[RPBE ΔSCF on r2SCAN+rVV10 geometries] clean c-TaN(100) with a distorted structure, surface Ta atom (bonded to 5 N, and to O of the adsorbate; 0.1 Å below the adsorbate-free surface's top heavy atom; one of 4 alike) beside intact adsorbed RuO4, areal coverage of 0.65 per square nanometer (remark: its lab check passed, but had no case like this; the thin slab distorts; the surface is metastable, as it has a lower form; partly dissociated, with a bond stretched by over 18%; may be in another magnetic state; the slab is probably too thin, so it may be 0.4 eV off; a bond of the surface opens): Ta 4f7/2 binding energy shift relative to the substrate peak = 0.34 eV